Simulation summary

At the DFT (r2SCAN) level, SrCa2Ti2O7 [I4/mmm, tetragonal] shows an effective longitudinal optical phonon frequency of 75 meV.